Computed values

ScGa on GaN(10-10) was studied in r2SCAN, where its energy per unit interface area equals 0.62 J/m2.